Calculated properties

* Ba3Sr3Sb2N2 [P6_3/mmc], n-type conduction: r2SCAN + SOC (remark: The undoped crystal's own electrons and holes change the coefficient by 10 μV/K or more up to 10¹⁸ per cm³ at 900 K, and the second set's often at heavier doping and lower temperature too. Those values hang on the gap, and on giving electrons and holes the same relaxation time. r2SCAN usually makes a gap too narrow. HSE06 gives these bands a gap of 1.25 eV) maximum PF/τ at room temperature 8.4 ×10¹⁰ W/(m K² s), maximum PF/τ at 600 K 24 ×10¹⁰ W/(m K² s), maximum PF/τ at 900 K 39 ×10¹⁰ W/(m K² s)
* Cs2NaLi2I5 [C2/m]: r2SCAN+rVV10 Cs RMS displacement per axis at 0 K 0.053 angstrom, Na RMS displacement per axis at 0 K 0.081 angstrom, Li RMS displacement per axis at 0 K 0.100 angstrom, I RMS displacement per axis at 0 K 0.052 angstrom